Computed values

Formula; Symmetry; System; Theory; Near-Fermi-level density of states (DOS, window half-width ≈ 0.4 eV) [states/eV per atom]
Ni11Ge2Te4; P4mm, no. 99; S_Te (site 4 of 4), 25% S; r2SCAN+rVV10; 0.612
ordered Ge0.5SiSn0.5C; Cm, no. 8; neutral V_Ge, 36-atom cell; LAK; 0.087
HfTi3CN; Amm2, no. 38; neutral V_Hf, 24-atom cell; PBEsol; 0.686
SnSi2Ge3; P3m1, no. 156; Bi_Sn, 1 in 4; r2SCAN; 0.152